1. loss of one H atom from adsorbed Ir(CH2CHCH2) to the Ir(111) surface, leaving Ir(CH2CHCH)* and H*: optB88-vdW//rev-vdW-DF2 (remark: the same calculation in rev-vdW-DF2 missed its lab check) activation energy (Ea) relative to the adsorbed reactant state 0.98 eV